{"compound": "orthorhombic CrRu₂Ir", "space_group": "Cmcm", "method": "r²SCAN", "mean atomic volume [Å3/atom]": 13.6}
{"compound": "orthorhombic P₁₂O₂₅", "space_group": "Pmn2₁", "method": "r2SCAN+rVV10", "bulk modulus B [GPa]": 47}
{"compound": "tetragonal NdCoSi", "space_group": "I4₁md", "method": "r²SCAN", "remark": "4f moments left out", "magnetization M [μB/atom]": 0.00}
{"compound": "orthorhombic Nb₂V₅MnSiB₄", "space_group": "Imm2", "method": "r²SCAN", "remark": "the magnetic order is undecided", "magnetization M [μB/atom]": 0.00}
{"compound": "tetragonal SrLaNiCoO₆", "space_group": "I4̄", "method": "r²SCAN", "bulk modulus B [GPa]": 175}
{"compound": "monoclinic Li₂Mg₆FeGaO₈(CO₃)₂", "space_group": "Pc", "method": "r2SCAN+U", "mass density [g/cc]": 3.09}
{"compound": "monoclinic Sc₃NbFe₆Al₂", "space_group": "Cm", "method": "GGA-PBEsol", "mass density [g/cc]": 6.18, "DOS(EF) [per eV per atom]": 0.82}
{"compound": "monoclinic MoB₂O₆", "space_group": "C2", "method": "r²SCAN", "magnetization M [μB/atom]": 0.00}
{"compound": "trigonal Cr₂N(101̄0) surface", "space_group": "P3̄1m", "method": "r²SCAN", "surface energy σ [J/m2]": 2.18}
{"compound": "orthorhombic Cu₄SiO₆", "space_group": "C222", "method": "r2SCAN+U", "mean atomic volume [Å3/atom]": 10.9}
{"compound": "monoclinic Ni₂Hf₂Ti₃O₁₂", "space_group": "Pc", "method": "r2SCAN+U", "stabilization energy of the best altermagnetic state over the best non-altermagnetic state [meV per magnetic atom]": -0.6}
{"compound": "orthorhombic K₂Na₂VMo₃O₁₂", "space_group": "Fmmm", "method": "r²SCAN", "mean atomic volume [Å3/atom]": 11.5}